the elementary step CCOH* + * → CCO* + H* on Ru(0001) was studied in rev-vdW-DF2 (remark: not checked against measurements), where its reaction energy (each species adsorbed separately) equals -0.63 eV.
The reaction O-[C4H12NSi]* + HfCl4 → O-HfCl3* + [C4H12NSi]Cl at a full inhibitor layer of bis(dimethylamino)dimethylsilane (bound by SiMe2(NMe2)2 + H* → SiC4H12N* + C2H7N; 2.1 per nm²) on a-SiO2 slab with 4.1 surface OH per nm² (1.45 nm² surface unit cell) was studied in ωB97M-V//r2SCAN+rVV10 (remark: not checked against measurements; one patch of a glass that a learned potential made; other bonds change too; the slab has a lower form), where its reaction energy (from the separated reactants to the adsorbed products) equals -1.07 eV and its reaction energy (from the separated reactants to the separated products) equals -0.27 eV.
the reaction Mo(C6H6)(CO)3* + O* → Mo(cyclo[CCHCHCHCHCH])(CO)3* + OH* on Mo(110) was studied in RPBE//rev-vdW-DF2 (remark: this method puts whole depositions too far uphill), where its reaction energy (each species adsorbed separately) equals 1.08 eV.
the reaction CH2* → CH* + H* on N/Ti-terminated TiN(100) was studied in r2SCAN+rVV10//rev-vdW-DF2 (remark: not checked against measurements), where its reaction energy (each species adsorbed separately) equals 0.61 eV.
Within r2SCAN+rVV10//rev-vdW-DF2, the elementary step cyclo-CH(O)CHCHCHCH* → (Cp)* + O* over Rh(111) (remark: not checked against measurements; the slab's lower magnetic state isn't used) is found to have a reaction energy (each species adsorbed separately) of -1.10 eV.